Calculated properties

1. In diffusing along the (11-22)[1-100] STGB of hcp Ru: PBEsol (remark: the same calculation in r2SCAN missed its lab check) energy of substitutional In relative to the lowest-energy In configuration there 0.00 eV, relative energy of the substitutional In–vacancy pair on Ru sites, referenced to the most stable In state there 1.91 eV